[DFT-HSE06] O_3≡Si• defect near the interface of SiO₂ on the polar faces of 4H-SiC, 4.6 Å into the amorphous SiO2 from interface 1, the Si face, (0001), of 4H-SiC against SiO2, total charge 0, reaction: Si• + H2O → Si-OH + H (remark: one path at one site in one model; not checked against measurements): energy of the initial state relative to the neutral dangling bond alone and H2O in the gas = -0.06 eV, energy of the final state relative to the neutral dangling bond alone and H2O in the gas = -0.52 eV